Compound, Case, Method, Remark, Initial-state O 1s core-level binding energy shift relative to the O average in the defect-free film [eV], Initial-state O 1s core-level binding energy shift relative to the same atom in the defect-free structure [eV]
a-InZnO (In:Zn = 2:1), "O atom (bonded to 1 In and 2 Zn; 1.97 Å from the defect) at interstitial H (charge +1; as a hydroxyl; nearest metals Zn at 2.4 Å, In at 2.5 Å, Zn at 2.5 Å, In at 2.9 Å and Zn at 3.1 Å)", r²SCAN, "not checked against measurements; a learned potential made the glass; without the cell's charged background, about 0.2 eV higher per unit of positive charge; with the core hole its sign may differ", -0.48, 0.27
non-crystalline In–Ga–Zn oxide with [In]:[Ga]:[Zn] = 2:3:1, "O atom (bonded to 3 Ga; to 1 In and 3 Ga without the defect; 3.48 Å from the defect) at an O vacancy holding one H (charge +1; as H on metal; the missing O was bonded to 1 In, 2 Ga and 1 Zn; nearest metals Ga at 2.0 Å, Zn at 2.1 Å, In at 2.3 Å, Ga at 2.4 Å and Ga at 3.4 Å)", r²SCAN, "not checked against measurements; a learned potential made the glass; includes a lasting rearrangement of the glass; without the cell's charged background, about 0.2 eV higher per unit of positive charge; with the core hole its sign may differ", 0.09, -0.21
a-InGaO (In:Ga = 1:2), "O atom (bonded to 3 Ga; 3.87 Å from the defect) at interstitial H (charge +1; as a hydroxyl; nearest metals Ga at 2.4 Å, Ga at 2.5 Å, In at 2.5 Å, Ga at 2.6 Å and In at 2.8 Å)", r²SCAN, "not checked against measurements; a learned potential made the glass; without the cell's charged background, about 0.2 eV higher per unit of positive charge; with the core hole its sign may differ", 0.42, 0.25
a-GaZnO (Ga:Zn = 2:1), "O atom (neighbours Ga at 1.81 Å (which has 4 O), Ga at 1.87 Å (4 O), Ga at 1.95 Å (5 O); 3.78 Å from the defect) at an O vacancy holding one H (charge -1; as H on metal; the missing O was bonded to 2 Ga and 1 Zn; nearest metals Zn at 1.8 Å, Ga at 1.8 Å, Ga at 2.4 Å, Ga at 3.0 Å and Ga at 3.2 Å)", r²SCAN, "not checked against measurements; a learned potential made the glass; it may ionize in a larger cell; metals trap two of the electrons; without the cell's charged background, about 0.2 eV higher per unit of positive charge; with the core hole its sign may differ", 0.20, -1.00